r²SCAN+rVV10 predicts that a C atom (in a molecule with no bond to the surface; bonded to 2 H, N and C; one of 4 alike) of intact adsorbed Hf(NEtMe)4 on α-cristobalite SiO$_{2}$(101) with 4.9 Q³ silanols/nm² (surface coverage 0.61 nm⁻²) (remark: at best metastable, as a reacted form is lower) has a shortest C–H bond length of 1.09 Å, a longest C-H bond distance of 1.10 Å, a C-N bond distance of 1.45 Å, a C–C bond length of 1.53 Å and a vertical distance above the highest heavy atom of the adsorbate-free surface of 3.8 Å.